{"compound": "gas-phase dissociative electron attachment e⁻ + MgCl(OSiMe3) → MgCl⁻ + OSiMe3", "method": "CCSD(T)//ωB97X-D3(BJ)", "remark": "not checked against measurements", "thermochemical threshold energy at 0 K [eV]": 3.53}
{"compound": "Re2 cluster adsorbed on monolayer MoS2", "system": "energetically best arrangement flat on the substrate", "method": "r2SCAN+rVV10", "shortest Re-Re distance within the cluster [Å]": 2.13, "shortest distance to a surface S atom [Å]": 2.29, "net Bader charge on the cluster [e]": 0.76, "net Hirshfeld spin moment on the cluster [μB]": 0.3, "adhesion energy against the free cluster frozen in this shape (positive if bound) [eV]": 2.41}
{"compound": "C", "space_group": "Fd-3m", "system": "Ge on C's site next to O on C's site, charge +1, spin 1/2, about Cs symmetry, nucleus: C with 4 C at 1.53 to 1.55 Å, 2.33 Å from the atom with the most spin", "method": "HSE06", "isotropic ¹³C hyperfine coupling a [MHz]": 29.1, "axial ¹³C hyperfine coupling b (A∥ = a + 2b) [MHz]": 3.66, "net spin on the atom (in its Voronoi cell) [electrons]": 0.030, "net s spin on the atom (in its PAW sphere) [electrons]": 0.004, "net p spin on the atom (in its PAW sphere) [electrons]": 0.017}
{"compound": "a Ga dangling bond (backed by three As) with added F near the interface of HfO2 on GaAs(110)", "system": "0.9 Å into the GaAs from interface 1, the upper (110) face of GaAs against HfO2", "method": "HISS", "remark": "one site in one model; the site was built around H, so may be tight; a lower structure may be missing; the passivant also bonds to other atoms; not checked against measurements", "binding energy (positive if bound) relative to a free F atom (charge 0 before and after) [eV]": 6.01, "binding energy (positive if bound) relative to a free F atom (Fermi level at the VBM of GaAs) [eV]": 4.79, "binding energy (positive if bound) relative to a free F atom (Fermi level at mid-gap of GaAs) [eV]": 5.60, "binding energy (positive if bound) relative to a free F atom (Fermi level at the CBM of GaAs) [eV]": 5.75}
{"compound": "bare GaN(10-10)", "system": "recoil ejection of N from the surface, kick along the outward normal to the N atom, which has 4 N-Ga bonds to the surface and lies 0.91 Å below the highest atom, 0.99 nm² cell at 0 K, one trajectory after a recoil of 9.16 eV", "method": "r2SCAN molecular dynamics", "gain in potential energy (at 4.89 fs) [eV]": 0.96, "gain in potential energy (at 10.14 fs) [eV]": 2.20, "gain in potential energy (at 14.96 fs) [eV]": 3.68, "gain in potential energy (at 21.94 fs) [eV]": 5.50, "gain in potential energy (at 30.68 fs) [eV]": 6.67, "gain in potential energy (at 42.5 fs) [eV]": 7.44}
{"compound": "inward diffusion of O at the Si/Ti-terminated C54-TiSi2(131) surface", "system": "axes a < b < c, the most weakly bound atom of an adsorbed layer of 9.5 O atoms/nm² (7 per cell), with the others left on the surface, from its most stable site on the surface to that up to 2.15 Å deep", "method": "RPBE on rescaled rev-vdW-DF2 geometries", "remark": "not checked against measurements", "overall barrier (without zero-point energy) [eV]": 1.15}
{"compound": "Al3Hf", "space_group": "I4/mmm, No. 139", "system": "freestanding 0.48-nm-diameter nanowire oriented along the [110] direction, tI8 D0₂₂ lattice, 6 atoms per period along the axis, as Al4Hf2", "method": "PBEsol on rescaled r2SCAN geometries", "remark": "partly reconstructed from the ideal cut", "largest atomic magnetic moment [μB]": 0.36, "lowest atomic magnetic moment (negative if opposed to the largest) [μB]": -0.01, "net sum of the atomic magnetic moments (per 6-atom cell) [μB]": 0.74}
{"compound": "bare rutile TiO2(110)", "system": "ordered monolayer of the thiol C6H5F9S (R-SH → RS* + H*, R = 1H,1H,2H,2H-perfluorohexyl, H* on a surface anion), 2.09 molecules per nm², 2 per cell", "method": "r2SCAN+rVV10 on rev-vdW-DF2 geometries", "remark": "this kind of calculation missed its lab check; sensitive to the slab's thickness; such changes were mostly too negative", "change in work function on coating (the step in the vacuum level, with no band bending) [eV]": 0.16}